Formula & Space group & Functional & Theoretical band-gap energy [eV] \\
\hline
intermetallic Ti$_{3}$MoZn$_{2}$ & Cmmm & DFT (PBEsol) & 0.0 \\